Computed values

Ge3SeS2 [P3m1] by r²SCAN → formation energy per atom -0.2 eV per atom
KCu2VTe4 [Ama2] by r2SCAN+rVV10 → formation energy per atom -0.5 eV per atom
BSF [P6₃mc] by r2SCAN+rVV10 → formation energy per atom -1.6 eV per atom
MgPd₃O₆ [Cmmm] by HSE → formation energy per atom -0.9 eV per atom